Crystal  Symmetry  System  Theory  Remark  Result
As2Rh2SeTe  #4  -  hybrid DFT (HSE06)  -  heat of formation -0.74 eV atom⁻¹
Fe3Ni3Pt (100)  #107  6.4 Å thin film  DFT-PBEsol  doubtful: the cell's symmetry or starting geometry may have kept it from a lower structure  specific surface energy 2.54 J m⁻²